Computed values

formula, symmetry, case, theory, remark, result
monoclinic zirconium(IV) oxide, P2_1/c, "chromium at the zirconium position, net spin 2 μB at charge 0 and 3 μB at charge -1", hybrid DFT (HSE06), "the host also self-traps holes; such barriers missed their lab check, and real ones can be far lower", "Eb,p (classical, CC diagram, q = -1 before capture) 0.07 eV; Marcus barrier for valence-band hole capture by the -1 charge state 0.02 eV"
diamond cubic elemental silicon, -, "interstitial copper, net spin 0 μB at charge +1 and 1 μB at charge 0", HISS, "depends on the cell's size; such barriers missed their lab check, and real ones can be far lower", "electron capture barrier Eb (classical, CCD, initial charge state q = +1) 0.34 eV; Marcus barrier for electron capture in charge state +1 0.24 eV"
baddeleyite-type hafnium(IV) oxide, -, "iron at the hafnium position, net spin 6 μB at charge +2 and 5 μB at charge +1", HISS, "the same atoms are lower as another defect; the spin is unsure; the host also self-traps holes; such barriers missed their lab check, and real ones can be far lower", "Eb,p (classical, CC diagram, q = +1 before capture) 0.06 eV; Marcus barrier for valence-band hole capture by the +1 charge state 0.06 eV"
corundum (aluminum(III) oxide), -, "interstitial ruthenium, net spin 1 μB at charge +1 and 2 μB at charge 0", DD-r2SCAN, "the spin is unsure; such barriers missed their lab check, and real ones can be far lower", "electron capture barrier Eb (classical, CCD, initial charge state q = +1) 0.20 eV; Marcus barrier for electron capture in charge state +1 0.22 eV"
wurtzite gallium mononitride, P6_3mc, "niobium at the gallium position, net spin 1 μB at charge +1 and 2 μB at charge 0", DD-r2SCAN, "such barriers missed their lab check, and real ones can be far lower", "electron capture barrier Eb (classical, CCD, initial charge state q = +1) 0.01 eV; Marcus barrier for electron capture in charge state +1 0.01 eV; Marcus barrier for valence-band hole capture by the 0 charge state 2.50 eV"
cubic diindium trioxide, -, "beryllium at the indium position, on the In site with 6 O neighbours at a mean 2.19 Å, net spin 2 μB at charge +1 and 1 μB at charge 0", DD-r2SCAN, "the same atoms are lower as another defect; the host also self-traps holes; from an extrapolated curve; such barriers missed their lab check, and real ones can be far lower", "Eb,p (classical, CC diagram, q = 0 before capture) 0.03 eV"
cubic boron monoarsenide, -, "vacancy on the boron sublattice, net spin 1 μB at charge -2 and 0 μB at charge -3", hybrid DFT (HSE06), "the carrier changes its orbital on the way; such barriers missed their lab check, and real ones can be far lower", "electron capture barrier Eb (classical, CCD, initial charge state q = -2) 0.05 eV; Marcus barrier for electron capture in charge state -2 0.05 eV"
zinc-blende Si0.5Ge0.5, -, "interstitial boron, an ordered alloy, net spin 0 μB at charge +1 and 1 μB at charge 0, in a metastable form at charge 0", DFT (r2SCAN), "one charge is never the lowest (negative U); the carrier changes its orbital on the way; such barriers missed their lab check, and real ones can be far lower", "Eb,p (classical, CC diagram, q = 0 before capture) 0.33 eV"
zinc-blende indium monophosphide, -, "vacancy on the phosphorus sublattice, net spin 0 μB at charge +3 and 1 μB at charge +2", hybrid DFT (HSE06), "one charge is never the lowest (negative U); from an extrapolated curve; such barriers missed their lab check, and real ones can be far lower", "electron capture barrier Eb (classical, CCD, initial charge state q = +3) 0.14 eV"
diamond-cubic germanium, -, "interstitial carbon, net spin 0 μB at charge 0 and 1 μB at charge -1", DD-r2SCAN, "the spin is unsure; a lower electronic state was found; the carrier changes its orbital on the way; one vibration describes it poorly; from an extrapolated curve; such barriers missed their lab check, and real ones can be far lower", "electron capture barrier Eb (classical, CCD, initial charge state q = 0) 0.26 eV"
β-gallium sesquioxide, C2/m, "chromium at the gallium position, on the Ga site with 6 O neighbours at a mean 2.00 Å, net spin 1 μB at charge +2 and 2 μB at charge +1, in a metastable form at charge +2", hybrid DFT (HSE06), "may be a broken-symmetry spin state; the carrier changes its orbital on the way; the host also self-traps holes; such barriers missed their lab check, and real ones can be far lower", "Eb,p (classical, CC diagram, q = +1 before capture) 0.22 eV"
β-trisilicon tetranitride, P6_3/m, "vacancy on the nitrogen sublattice neighboring silicon on the nitrogen site, on the N site with 3 Si neighbours at a mean 1.74 Å and the N site with 3 Si neighbours at a mean 1.74 Å, net spin 1 μB at charge -1 and 0 μB at charge -2", DFT (r2SCAN), "one charge is never the lowest (negative U); such barriers missed their lab check, and real ones can be far lower", "electron capture barrier Eb (classical, CCD, initial charge state q = -1) 0.72 eV; Marcus barrier for electron capture in charge state -1 0.49 eV; Marcus barrier for valence-band hole capture by the -2 charge state 1.83 eV"